Computed values

non-crystalline Ni2Al3, melt-quench model by PBEsol (remark: a learned potential made the glass) → shortest distance from Ni to the nearest Ni 2.32 Å, shortest distance from Ni to the nearest Al 2.20 Å, shortest distance from Al to the nearest Al 2.45 Å
cubic nickel disilicide (NiSi2) (No. 225), random distribution of silicon vacancies, defect-to-lattice-site ratio 2.9:100, corresponding to 4% of the silicon positions by PBEsol → shortest distance from Ni to the nearest Ni 3.63 Å, shortest distance from Ni to the nearest Si 2.24 Å, shortest distance from Si to the nearest Si 2.62 Å
orthorhombic Al3Ni (No. 62), Al randomly substituted for Ni, defect-to-lattice-site ratio 6.2:100, corresponding to 25% of the nickel positions by PBEsol (remark: many defects may have changed form on relaxing; a cell changed shape, which a film might not allow) → shortest distance from Ni to the nearest Ni 3.61 Å, shortest distance from Ni to the nearest Al 2.32 Å, shortest distance from Al to the nearest Al 2.52 Å